Computed values

compound  symmetry  functional  computed bandgap [eV]
Ti₆Nb₃FeCo₂  Cmmm, #65  mBEEF  0.00